Calculated properties

Compound & Symmetry & System & Functional & Computed band gap [eV] & measured \\
\hline
TaVMo2O11 & R3m & sheet, 2 layers & HSE03 & 1.8 & - \\
orthorhombic PtAu & Cmmm & (100)-oriented surface, 5.6 Å slab & HSE06 hybrid DFT & 0.0 & bulk Au0.5Pt0.5 (alloy): band gap 0 eV (metallic, no gap) \\
ScAsO4 & Cmcm & - & DD-RSH-CAM & 7.0 & - \\
tetragonal CaPd4Bi2 & P42/mnm & (100)-oriented surface, 4.0 Å slab & r2SCAN meta-GGA & 0.0 & - \\